Simulation summary

1. α-cristobalite SiO2(101) with 4.9 single silanols per nm², reaction O-H* + TiCp(OMe)3 → O-Ti(C5H5)(OMe)2* + MeOH (first ligand exchange), 1.63 nm² cell: HSE06-D3(BJ)//r²SCAN+rVV10 with a ωB97M-V cluster correction (remark: not checked against measurements) binding energy of the reactant to the surface (negative if bound) -1.38 eV, overall reaction energy ΔE (isolated reactants → isolated products) -0.92 eV, reaction energy from isolated reactants to adsorbed products (before desorption) -1.57 eV, ΔE for desorption of the volatile product 0.65 eV